At the r2SCAN level, YInCO (space group R-3m) shows a mean electron effective mass of 0.26 m_e.